{"formula": "calcium indium phosphide (CaIn2P2)", "sg": "P63/mmc, no. 194", "xc": "HSE06+D3", "formation energy per atom [eV atom⁻¹]": -0.7}
{"formula": "La17Se24", "sg": "I-4", "xc": "r2SCAN", "formation energy per atom [eV atom⁻¹]": -2.3}
{"formula": "magnesium niobium oxide (MgNbO3)", "sg": "P-1, no. 2", "xc": "r2SCANh", "formation energy per atom [eV atom⁻¹]": -2.9}
{"formula": "cobalt vanadium oxide (Co3V2O8)", "sg": "R-3m, no. 166", "xc": "r2SCAN+U", "formation energy per atom [eV atom⁻¹]": -1.9}
{"formula": "BaZnOTe", "sg": "P63mc, no. 186", "xc": "HSEsol", "formation energy per atom [eV atom⁻¹]": -1.8}
{"formula": "β-Li3VO4", "xc": "PBEsol", "formation energy per atom [eV atom⁻¹]": -2.4}
{"formula": "GaGeSe", "sg": "R-3m, no. 166", "xc": "r2SCAN+rVV10", "formation energy per atom [eV atom⁻¹]": -0.4}
{"formula": "magnesium platinum silicide (MgPtSi)", "sg": "P-62m, no. 189", "xc": "r2SCAN", "formation energy per atom [eV atom⁻¹]": -0.7}